[PBEsol] K4H3Cl in Cmmm, #65, point defect S_Cl, 1 out of 8: total magnetic moment per cell = 1 μB, largest atomic spin magnetic moment = 0.426 μB
[N12] Mo3Co3Al2 in R32, #155, point defect Pb_Al, 1 out of 8: electronic DOS in a window of about ±0.4 eV centered on the Fermi energy = 0.967 states/eV per atom
[r2SCAN] Ag2In2GeO6 in C2/m, #12: electron effective mass m* = 0.39 m₀
[HSE06] La2AgAu3Sn4 in P-4m2: electronic DOS in a window of about ±0.4 eV centered on the Fermi energy = 0.316 states/eV per atom
[r2SCAN+SOC] LaPdAuIn in R3m, (11-20) surface, 7.1 Å film (remark: doubtful: it includes the strain energy of another functional's geometry): surface energy per unit area = 1.0 J/m²
[HSE06] AgCuGa2Te3Se in P1, #1: calculated band gap = 1.2 eV
[EAM (force field)] Ta4Mo3 in R3m, (11-20) surface, 6.8 Å film: surface energy per unit area = 2.1 J/m²
[HSE06] GaTaO4 in Pbcn, #60, (010) slab, 17.4 Å thick layer: electron affinity χ = 3.4 eV